Calculated properties

Crystal, Space group, Case, Theory, Remark, Highest-frequency Γ mode without LO–TO splitting [1/cm]
ordered Cd0.5Zn0.5Te, "R3m, rhombohedral", "biaxially strained by -3.6% in the (0001) plane, cell otherwise fixed", bond-order (force field), without LO-TO splitting, 246
tantalum pentoxide, "Pbam, orthorhombic", -, DFT (PBEsol), without LO-TO splitting, 1011